formula; symmetry; system; functional; result
ordered Co3Al0.5Ga0.5; P4/nmm; periodic 2/2 multilayer; GGA-PBEsol; "mass per unit volume 8.432 g cm⁻³; nearest-neighbor distance averaged over all atoms 2.474 Å; cell parameter a 3.625 Å; Ga–neighbour distance averaged over the 12 closest atoms 2.508 Å; Al–neighbour distance averaged over the 12 closest atoms 2.502 Å"
Ni6SnSb; P-3m1; periodic 2/2 multilayer; r2SCAN meta-GGA; "mass per unit volume 9.793 g cm⁻³; nearest-neighbor distance averaged over all atoms 2.552 Å; cell parameter a 5.239 Å; unit-cell parameter c 8.455 Å; Sn–neighbour distance averaged over the 12 closest atoms 2.628 Å; Sb–neighbour distance averaged over the 12 closest atoms 2.621 Å"
HfTiO; P2/m; 1 + 1 superlattice; r2SCAN meta-GGA; "mass per unit volume 9.772 g cm⁻³; nearest-neighbor distance averaged over all atoms 2.212 Å; cell parameter a 5.007 Å; cell length b 3.094 Å; unit-cell parameter c 5.316 Å; cell angle beta (conventional cell) 90.62 deg"
Pb2CdSnSe2S2; Pm; periodic 3/3 multilayer; r2SCAN meta-GGA; "mass per unit volume 6.959 g cm⁻³; nearest-neighbor distance averaged over all atoms 2.867 Å; cell parameter a 7.288 Å; cell length b 4.184 Å; unit-cell parameter c 20.37 Å; cell angle beta (conventional cell) 90.23 deg"
YCoFeSi2; I-4m2; -; r2SCAN meta-GGA; "mass per unit volume 5.921 g cm⁻³; nearest-neighbor distance averaged over all atoms 2.407 Å; cell parameter a 3.909 Å; unit-cell parameter c 9.539 Å; Si–neighbour distance averaged over the 5 closest atoms 2.308 Å"
Pt2AuIn; I4/mmm; -; r2SCAN meta-GGA; "mass per unit volume 17.26 g cm⁻³; nearest-neighbor distance averaged over all atoms 2.848 Å; cell parameter a 4.174 Å; unit-cell parameter c 7.753 Å; Au–neighbour distance averaged over the 12 closest atoms 2.882 Å"
TiSnS4; P-4m2; periodic 2/2 multilayer; r2SCAN meta-GGA; "mass per unit volume 3.736 g cm⁻³; nearest-neighbor distance averaged over all atoms 2.457 Å; cell parameter a 7.164 Å; unit-cell parameter c 10.21 Å; Sn–neighbour distance averaged over the 6 closest atoms 2.562 Å; Ti–neighbour distance averaged over the 6 closest atoms 2.455 Å"
Co2CuAl3; Cmmm; -; GGA-PBEsol; "mass per unit volume 6.161 g cm⁻³; nearest-neighbor distance averaged over all atoms 2.456 Å; cell parameter a 4.078 Å; cell length b 12.28 Å; unit-cell parameter c 2.825 Å; Co–neighbour distance averaged over the 8 closest atoms 2.468 Å"